Within PBEsol, TiSiO$_{4}$ (P6$_{3}$mc, #186) is found to have a CBM effective mass of 2.75 m0.
Within HLE16, KFrCl$_{2}$ (R$\bar{3}$m, #166) is found to have a CBM effective mass of 0.52 m0.
Within r2SCAN, LaInSe$_{3}$ (P2$_{1}$/m, #11) is found to have a CBM effective mass of 0.29 m0.
A sheet of Au$_{2}$BrI (P4$_{2}$cm, #101) (2 layers) was studied in optB88-vdW, where its CBM effective mass equals 1.05 m0.